First-principles data

Ba<sub>2</sub>MgMoO<sub>6</sub> in Fm-3m by r²SCAN → mean atomic volume 13.3 Å³/atom
Zn<sub>2</sub>O in P4<sub>2</sub>/mmc by r²SCAN → mean atomic volume 14.9 Å³/atom
Zn2Ti3O8 in P21, (101) surface by r²SCAN → surface formation energy 0.34 J/m²
YFe<sub>10</sub>Ge<sub>2</sub> in Immm, compare: mixture by PBEsol against the same mixture → energy above the competing phase assemblage at the GGA-PBEsol level 20 meV per atom